First-principles data

Compound & Symmetry & Method & Result \\
\hline
TiZnAc₂O₆ & #99 & DFT (r2SCAN) & energy above hull 21 meV/atom; cohesive energy 6.25 eV/atom; density 8.62 g/cm³; formation energy with spin-orbit coupling -3.224 eV/atom \\
Al₅NiY₃ & #189 & DFT (r2SCAN) & colour CIELAB (L*) 78; colour CIELAB (a*) 0.00; colour CIELAB (b*) 4; colour CIELAB (C*) 4 \\